Simulation summary

We ran r²SCAN on rhombohedral Al₁₀Cu₄Ru (R3̄m) (ε_biax = +2.4% in the (0001) plane) and found that its calculated band gap E_g is 0.0 eV. When monoclinic Sn₂TiHfS₈ (C2/m) (strained +4.5% in shear between [100] and [010]) is calculated with GGA-PBE (remark: doubtful: the gap is so narrow that the bands may be crossed or inverted), the calculated band gap E_g is 0.1 eV. When CuSn2 (I4/mmm) (on the lattice of AgSn2) is calculated with TPSS, the calculated band gap E_g is 0.0 eV. When trigonal NbTiHfN₃ (P3̄m1) (uniaxial [0001] strain of +1.5%) is calculated with LDA, the calculated band gap E_g is 0.0 eV.